First-principles data

[r²SCAN] orthorhombic TiMoB2 [No. 38]: bulk modulus = 276 GPa
[r2SCAN+rVV10] monoclinic RbCuHfTe3 [No. 11]: energy of formation = -0.91 eV/atom